{"formula": "AlCdN₃Si", "sg": "No. 4", "case": "-1.5% (100) biaxial strain", "xc": "SevenNet-0 (machine-learned potential)", "V/N [Å3/atom]": 11}